1. NiCuBa2Ge6 [Amm2], at the lattice parameters of Ba2CuAgGe6: hybrid DFT (HSE06) calculated band-gap energy 0.0 eV
2. Mg5S2Se2Te [R3m]: TM atomic volume 26 Å^3/atom